crystal & symmetry & functional & volume [Å³ per atom] \\
\hline
tetragonal Ta$_{3}$Mo$_{2}$Fe & P4/mmm, No. 123 & EAM (force field) & 16 \\
Au7Cd2Ag & Cm & PBEsol & 17 \\
cubic Ti$_{3}$SnC & Pm$\bar{3}$m, No. 221 & LDA & 14 \\
monoclinic In$_{2}$Ga$_{2}$N$_{3}$As & Cm, No. 8 & PBEsol & 16 \\